Calculated properties

formula  symmetry  system  theory  density of states N(E) averaged over approximately EF ± 0.2 eV [states/eV per atom]
SrAl6  P4/mmm  on the lattice of SrGa6  AM05  0.347